- CpH adsorbed on Ni/Si-terminated NiSi(010) (axes b < a < c): rev-vdW-DF2 (remark: this method missed its lab check) surface binding energy of the adsorbate, Eb (negative if bound) -2.32 eV, ΔE_form (ref. CH4(g) and H2(g)) 3.68 eV
- Ge–H bond-breaking reaction between HF and the GeH(GeH3)2–H cluster model of Ge in water, 1 M etchant, +4 explicit H2O, direct reaction, no adduct formed: LC-ωPBE-D3(BJ)/SMD//B3LYP-D4 (remark: this method missed its lab check) Gibbs free energy of the reactant complex relative to the separated reactants at 25 °C 24.2 kJ/mol, activation free energy ΔG‡ for Ge–H scission with Ge–F bond formation and 5 H transfers at 25 °C (referenced to infinitely separated reactants) 145.5 kJ/mol, ΔG of the product complex vs. separated reactants (25 °C) 29.7 kJ/mol
- amorphous InGaZnO4 of low density (4.75 g/cm³), O atom (bonded to 1 In, 1 Ga and 1 Zn at 1.85 to 2.07 Å), defect-free, quenched sample 4: r2SCAN with semicore states (remark: such values missed their lab check; a learned potential made the glass) C_Q (e²qQ/h) of ¹⁷O 3.80 MHz
- hcp-Ru(11-20) with post-deposition-annealed Cl, 3.8 atoms/nm² placed at random, 2 structures sampled and averaged, surface repeat unit of 80 Å²: DFT (r2SCAN) (remark: the samples are probably one ordered structure) d(Ru–Cl), mean over bonds between added atoms and substrate 2.38 angstrom
- (-111)-oriented monoclinic HfO2 after surface hydroxylation (2.3 × 10¹⁴ terminal and 2.3 × 10¹⁴ bridging OH groups/cm²), C atom (in C5MoO5; bonded to O and Mo; C-O 1.15 Å, C-Mo 1.97 Å) of the adsorbed product of the step Mo(CO)6 → Mo(CO)5* + CO, areal coverage of 0.76 per square nanometer: r2SCAN on r2SCAN+rVV10 geometries (remark: the product may have lower forms) ground-state partial charge on C from Bader analysis 0.85 e, Bader charge of C with the core hole (hole charge included) 0.29 e, Bader electrons gained by the adsorbate upon core-hole creation (overestimates the charge transfer) 0.15
- rocksalt NZr, sulfur on the nitrogen site: DFT (PBEsol) (remark: not checked against measurements) relaxation volume 10.6 Å^3, slope of the defect formation energy versus biaxial strain in the (001) plane (tensile positive) -288 meV/%, ∂E_form/∂ε for [100] uniaxial loading with free lateral relaxation, tensile strain positive -121 meV/%
- electron-impact ion-pair formation from gas-phase SiH3(NCO) yielding SiH3⁺ and NCO⁻: ωB97M-V//ωB97X-D3(BJ) (remark: not checked against measurements) 0 K thermochemical threshold energy 9.48 eV
- amorphous Ga-Zn oxide (Ga:Zn = 5:1), Ga atom (bonded to 4 O; to 5 O without the defect; 3.69 Å from the defect) at an O vacancy (charge +2; the missing O was bonded to 3 Ga and 1 Zn; nearest metals Ga at 1.9 Å, Zn at 2.4 Å, Ga at 2.4 Å, Ga at 2.5 Å and Ga at 3.2 Å): DFT (r2SCAN) (remark: not checked against measurements; a learned potential made the glass; without the cell's charged background, about 0.2 eV higher per unit of positive charge; with the core hole its sign may differ) Ga 1s binding energy shift in the initial-state approximation, relative to the Ga mean in the pristine film 0.20 eV, initial-state Ga 1s core-level binding energy shift relative to the same atom in the defect-free structure -0.08 eV
- a-InGaZnO (In:Ga:Zn = 3:1:2), O atom (bonded to 2 In, 1 Ga and 1 Zn at 2.02 to 2.24 Å), defect-free, melt-quenched sample 2: LAK on r2SCAN geometries (remark: such values missed their lab check; a learned potential made the glass) C_Q (e²qQ/h) of ¹⁷O 1.85 MHz
- a-InGaZnO (In:Ga:Zn = 3:1:1), mean spectrum of 32 random O atoms, pristine structure, 1 eV smearing, energy scale set by matching the ZnO peak to experiment: LAK with a full core hole on r2SCAN geometries (remark: not checked against measurements; a learned potential made the glass) O K-edge XANES peak height (absolute cross section, peak 1 of 2) 0.89 Mb, X-ray absorption cross-section σ at the 2nd of 2 O K-edge peaks 0.72 Mb
- reaction HF* → F* + H* on Al-terminated θ-CuAl2(001) precovered with 10.9 F per nm², surface cell area 1.46 nm²: harmonic transition-state theory on optB88-vdW//rev-vdW-DF2 (remark: the same calculation in rev-vdW-DF2 missed its lab check on clean surfaces' barriers; the surface itself rearranges; the layer has a lower arrangement that the search missed; the barrier may be too high, as the path starts above the reactants' lowest state; counts from the reactant's rearranged layer; the top may be too high, as its layer is in a higher form than the reactant's; the search may have missed a lower arrangement of the layer; may include a further rebuilding of the surface; the saddle is mainly another motion than the bond's breaking) 300 °C reverse rate constant per site at unit coverages, log10(k/s⁻¹) -10.4
- AlMe3 adsorbed on hydroxylated bixbyite Y2O3(111), with 3.1 bridging OH per nm², non-dissociative adsorption, θ = 0.52 nm⁻²: HSE06-D3//r2SCAN+rVV10 (remark: not checked against measurements) E(adsorbate/surface) − E(surface) − ½E(Al2Me6) -2.40 eV
- amorphous Ga-Zn oxide (Ga:Zn = 1:2), O atom (bonded to 2 Ga and 2 Zn; 2.89 Å from the defect) at interstitial H (charge -1; as H on metal; nearest metals Ga at 1.6 Å, Zn at 1.8 Å, Zn at 2.8 Å, Ga at 2.9 Å and Ga at 2.9 Å): LAK on r2SCAN geometries (remark: such values missed their lab check; a learned potential made the glass; usually not the lowest form at this charge) C_Q (e²qQ/h) of ¹⁷O 3.16 MHz
- SeZn (space group F-43m, #216), (111) intrinsic stacking fault, p = 2×10²⁰ cm⁻³: DFT (r2SCAN) (remark: not checked against measurements) fault energy per unit area 19.0 mJ/m²
- the reaction Al(N(CH3)2)3Cl* → Al(N(CH3)2)3* + Cl* on Al/Sc-terminated Al3Sc(111): optB88-vdW//rev-vdW-DF2 (remark: this method puts whole depositions too far uphill) reaction energy relative to isolated adsorbed species, without coadsorbate interactions 0.07 eV
- clean w-ZnO(10-10), etch step CH2F2(g) → CH2F (on 1 O and 1 Zn) + F (on 1 Zn) (CH2F2 breaking its C-F bond), 1.34 nm² surface cell: HSE06-D3(BJ)//r2SCAN+rVV10 (remark: not checked against measurements) Ea (from the adsorbed state) 1.66 eV, transition-state energy relative to the separated reactants 1.10 eV, energy barrier for the reverse reaction 2.58 eV